Simulation summary

[r²SCAN+rVV10] TlRuBrCl6 in P1: atomic volume = 29.1 Å³ per atom
[DFT-r2SCAN] Pr3Pt4 in R-3: atomic volume = 22.8 Å³ per atom
[r²SCAN+rVV10] LiHBrCl in Cm: atomic volume = 21.8 Å³ per atom
[DFT-r2SCAN] Y2RuGa6 in P-3m1: atomic volume = 18.2 Å³ per atom
[DFT-r2SCAN] MnFeRuGa in Cm: atomic volume = 13.2 Å³ per atom
[DFT-r2SCAN] ordered Pd2Sb0.5P0.5 in Cmc21: atomic volume = 16.3 Å³ per atom
[DFT-r2SCAN] Co3RhS6 in R-3: atomic volume = 15.5 Å³ per atom
[r²SCAN+rVV10] Sr4LaSe5 in I4/mmm: atomic volume = 29.8 Å³ per atom